Simulation summary

CaLiScIn [F-43m, cubic] | DFT (r2SCAN) | D(E) averaged from about 0.2 eV below to about 0.2 eV above E$_F$: 0.639 states/eV per atom | average electron speed at the Fermi level: 3.414 10⁵ m/s
SrPd$_2$SiAs [I4mm, tetragonal], with the lattice vectors of SrPd$_2$SiP | rev-vdW-DF2 | D(E) averaged from about 0.2 eV below to about 0.2 eV above E$_F$: 0.447 states/eV per atom
PtTe$_2$ [I4/mmm, tetragonal] | r2SCAN+SOC | D(E) averaged from about 0.2 eV below to about 0.2 eV above E$_F$: 0.652 states/eV per atom
TaVNi$_6$ [Cmmm, orthorhombic], +2% [100] uniaxial strain | optB88-vdW | D(E) averaged from about 0.2 eV below to about 0.2 eV above E$_F$: 0.570 states/eV per atom